Computed values

Compound & Symmetry & experiment & Method & Result \\
\hline
tetragonal BaMgSb & I4/mmm & - & r²SCAN+rVV10 & net spin moment 0.00 μ_B/atom \\
cubic MgNi₂O₃ & Fm3̄m & - & r2SCAN meta-GGA & average volume per atom 9.1 Å³/atom \\
Li7CuHf4O12 & P2 & - & the study of doping limits (r²SCAN, against HSE06's band edges) & EC − EF at the n-type doping limit 3.94 eV \\
rhombohedral LiNO₃ & R3̄c & density 2.38 g/cm³ (298 K) & r2SCAN meta-GGA & density 2.42 g cm⁻³; formation energy with respect to competing phases -268 meV/atom; atomisation energy per atom 4.01 eV atom⁻¹ \\
orthorhombic ZnSc₄Hf(AsO₄)₆ & Imm2 & - & r2SCAN meta-GGA & formation energy -2.31 eV atom⁻¹ \\
rhombohedral BiAs & R3m & - & r²SCAN+rVV10 & modulus of rigidity 26 GPa; Young's modulus (Y) 66 GPa \\
Rb2CaSe2 & Ibam & - & HSE06 hybrid DFT & theoretical electronic band gap 3.10 eV \\
orthorhombic Sc₃Ti₂Ge₃(041) surface & Cmcm & - & r2SCAN meta-GGA & surface energy 1.36 J/m² \\